First-principles data

Q: What does DD-PBE0 on HSE06 geometries give for O at the N position next to Ga at the Al position in wurtzite AlN (P6_3mc) (charge 0, spin 1/2, about Cs symmetry, nucleus: N with 3 Al at 1.87 to 1.89 Å and 1 Ga at 1.96 Å, 1.96 Å from the atom with the most spin, mean of 2 alike) (remark: this charge is never the stable one)?
A: The ¹⁴N isotropic hyperfine coupling constant is 24.0 MHz, the axial part b of the ¹⁴N hyperfine interaction (A∥ = a_iso + 2b) is 2.45 MHz, the e²Qq/h (¹⁴N) is 1.08 MHz and the net unpaired spin inside the atomic Voronoi polyhedron is 0.055 electrons.